First-principles data

crystal	symmetry	case	method	remark	result
Al6BaRh	P4/mmm, no. 123	neutral vacant Al site (next to 3 Al and 2 Rh), periodic cell with 32 atoms	HSE	-	density of states within about 0.4 eV of the Fermi level 0.348 states/eV per atom
theta-NTa	-	Cd on the Ta site, substituted fraction x = 1/18	vdW-DF	doubtful: it includes the strain energy of another functional's geometry	substitution energy 5.37 eV